First-principles data

compound  symmetry  system  theory  remark  result
Co₅PdNi₆  Cmmm, no. 65  neutral vacant Co site (site 1 of 3), calculated in a cell of 36 atoms  r2SCAN meta-GGA  -  density of states within about 0.4 eV of the Fermi energy 0.906 states/eV per atom; DOS spin polarization near EF -70.84 %; net spin magnetic moment per cell 40.96 Bohr magnetons; largest single-site spin moment (m_max) 2.098 Bohr magnetons
ScPd₂AgGa₂  P3̄m1, no. 164  neutral vacant Pd site, calculated in a cell of 36 atoms  HSE06 hybrid DFT  -  density of states within about 0.4 eV of the Fermi energy 0.359 states/eV per atom
MgAg₃Ga₃  R3̄m, no. 166  -  HSE06 hybrid DFT  -  density of states within about 0.4 eV of the Fermi energy 0.273 states/eV per atom
Mn₂Fe₅Ni₇  P4/mmm, no. 123  Ni-site Ag (site 2 of 4), 7.14% Ag doping  DFT (PBEsol)  -  density of states within about 0.4 eV of the Fermi energy 1.026 states/eV per atom; DOS spin polarization near EF 1.65 %; net spin magnetic moment per cell 38.27 Bohr magnetons; largest single-site spin moment (m_max) 2.625 Bohr magnetons
B2 VRu  -  vanadium-site Mn, 12.5% Mn doping  r²SCAN+rVV10  doubtful: the cells may be in different spin or electronic states, so their differences needn't come from the stated change  density of states within about 0.4 eV of the Fermi energy 0.915 states/eV per atom
Pt₃Cu₄  R3, no. 146  neutral interstitial B, calculated in a cell of 28 atoms  mBEEF  -  density of states within about 0.4 eV of the Fermi energy 0.524 states/eV per atom
HfTa2TiO8  Cm  F substituting for O (site 4 of 8), 1 in 24  r2SCAN meta-GGA  -  density of states within about 0.4 eV of the Fermi energy 0.137 states/eV per atom
Co₃NiSi₄  P4/mmm, no. 123  Co-site Fe (site 3 of 3), 16.7% Fe doping  LDA (VWN)  -  density of states within about 0.4 eV of the Fermi energy 0.696 states/eV per atom; DOS spin polarization near EF -12.30 %; net spin magnetic moment per cell 2.002 Bohr magnetons; largest single-site spin moment (m_max) 0.819 Bohr magnetons
Mg₂Ga₅  I4/mmm, no. 139  neutral vacant Ga site (8-fold site), calculated in a cell of 28 atoms  optPBE-vdW  -  density of states within about 0.4 eV of the Fermi energy 0.321 states/eV per atom
Y2Ni4ZnAs3  P-4m2  -  TASK  -  density of states within about 0.4 eV of the Fermi energy 0.496 states/eV per atom
Pt3Ag  C2/m  neutral Pt-on-Ag antisite, 36-atom cell  r²SCAN+D3(BJ)  -  density of states within about 0.4 eV of the Fermi energy 1.040 states/eV per atom
CoAgAl₂  I4̄m2, no. 119  -  HSE06 hybrid DFT  -  density of states within about 0.4 eV of the Fermi energy 0.259 states/eV per atom
Mo12PtGe3  Pmmm  Sn substituting for Ge (site 2 of 2), 1 in 6  DFT (PBEsol)  -  density of states within about 0.4 eV of the Fermi energy 0.538 states/eV per atom
CaZn₂GaSi  I4̄m2, no. 119  Ga-site Pb, 1 out of 5  AM05  -  density of states within about 0.4 eV of the Fermi energy 0.271 states/eV per atom
Sb₅Se₅S₂  C2/m, no. 12  -  BEEF-vdW  -  density of states within about 0.4 eV of the Fermi energy 0.307 states/eV per atom
Sc₂IrPd₃Si₄  C222, no. 21  Pd-site In (4-fold site), 1 out of 9  HSE06 hybrid DFT  -  density of states within about 0.4 eV of the Fermi energy 0.329 states/eV per atom
Ti2SiGe3  C222  neutral Si vacancy, 36-atom cell  DFT (PBEsol)  -  density of states within about 0.4 eV of the Fermi energy 0.481 states/eV per atom
h-GaTe  -  Te-site Ir, 1 out of 16  rVV10  -  density of states within about 0.4 eV of the Fermi energy 0.189 states/eV per atom
Sr₂MgAu₃Al₄  C222, no. 21  Al-site Tl (site 1 of 3), 1 out of 12  r2SCAN meta-GGA  -  density of states within about 0.4 eV of the Fermi energy 0.457 states/eV per atom
Pd₃Cd  Pm3̄m, no. 221  -  LAK  -  density of states within about 0.4 eV of the Fermi energy 0.778 states/eV per atom
Ni₂Ge  P6₃/mmc, no. 194  Ni-site Pt (14-fold site), 1 out of 24  BLYP  -  density of states within about 0.4 eV of the Fermi energy 0.555 states/eV per atom
MgZr₄InC₂  P6̄m2, no. 187  In-site Sn, 1 out of 4  DFT (PBEsol)  -  density of states within about 0.4 eV of the Fermi energy 0.543 states/eV per atom
Mg₃NbFe₈  Cm, no. 8  -  HSE06 hybrid DFT  -  density of states within about 0.4 eV of the Fermi energy 0.474 states/eV per atom; DOS spin polarization near EF -20.91 %; largest single-site spin moment (m_max) 3.133 Bohr magnetons
MoPtNi4  F-43m  Zn substituting for Ni, 1 in 16  DFT (PBEsol)  -  density of states within about 0.4 eV of the Fermi energy 0.999 states/eV per atom